First-principles data

- BaZnAsH (space group P3m1): LDA (remark: doubtful: it includes the strain energy of another functional's geometry) formation energy -0.77 eV/atom
- InGa₃S₄Te₂ (space group P1): PET-OMat-S (machine-learned potential) formation energy -0.52 eV/atom
- Rb₂CaMgSb₂ (space group P-4m2): PET-OMat-S (machine-learned potential) formation energy -0.68 eV/atom
- Fe₃GaSn₂ (space group P6/mmm): LAK (remark: doubtful: it includes the strain energy of another functional's geometry) formation energy 0.15 eV/atom
- Pb₂Zn₂S₃Se (space group P3m1): SCAN formation energy -0.60 eV/atom
- Ti₅Sn (space group Cmmm): r2SCAN+D3(BJ) formation energy -0.23 eV/atom
- InB₄NP₄ (space group R3m): r2SCAN+SOC formation energy -0.37 eV/atom
- La₂CuAsS₅ (space group Ima2): PBEsol formation energy -1.37 eV/atom
- Ta₂Nb₃VN₆ (space group P-6m2): HSE06 (remark: doubtful: it includes the strain energy of another functional's geometry) formation energy -1.20 eV/atom
- BSe (space group P-3m1): RPA@r2SCAN formation energy -0.28 eV/atom
- W3Ag (space group Cmmm): PBEsol formation energy 0.32 eV/atom
- Al₅P₂As₂Sb (space group R3m): PBEsol formation energy -0.39 eV/atom